{"formula": "SiFBrI⁻(g) → SiFI⁻(g) + Br(g)", "xc": "ωB97M-V//ωB97X-D3(BJ)", "remark": "not checked against measurements", "energy change on dissociation at 0 K [eV]": 4.04}
{"formula": "gas-phase dissociation AlMe2(OCH2CF3)⁻ → AlMe(OCH2CF3)⁻ + CH3", "xc": "ωB97M-V//ωB97X-D3(BJ)", "remark": "not checked against measurements", "energy change on dissociation at 0 K [eV]": 2.23}
{"formula": "the gas-phase dissociation TiH3Cl⁺ (rearranged) → TiH3⁺ (rearranged) + Cl", "xc": "ωB97M-V//ωB97X-D3(BJ)", "remark": "not checked against measurements; unsure, as CCSD(T) disagrees", "energy change on dissociation at 0 K [eV]": 3.68}
{"formula": "gas-phase dissociation [(ZnF2)2]⁻ (rearranged) → ZnF2⁻ + ZnF2", "xc": "ωB97M-V//ωB97X-D3(BJ)", "remark": "not checked against measurements", "energy change on dissociation at 0 K [eV]": 2.32}
{"formula": "gas-phase release of a singly charged chlorine cation from SnFCl₃⁺ to form SnFCl₂", "xc": "ωB97M-V//ωB97X-D3(BJ)", "remark": "not checked against measurements", "energy change on dissociation at 0 K [eV]": 4.97}
{"formula": "gas-phase dissociation GaCl(OEt)⁺ → Ga(OEt) + Cl⁺", "xc": "ωB97M-V//ωB97X-D3(BJ)", "remark": "not checked against measurements", "energy change on dissociation at 0 K [eV]": 7.55}
{"formula": "gas-phase dissociation HfMeF⁺ → HfMe + F⁺", "xc": "ωB97M-V//ωB97X-D3(BJ)", "remark": "not checked against measurements", "energy change on dissociation at 0 K [eV]": 17.23}
{"formula": "gas-phase dissociation (SiH2O)3⁺ → H5O3Si3 (SMILES O1[SiH]O[SiH2]O[SiH2]1) + H⁺", "case": "parent molecule: cyclotrisiloxane", "xc": "ωB97M-V//ωB97X-D3(BJ)", "remark": "not checked against measurements", "energy change on dissociation at 0 K [eV]": 7.03}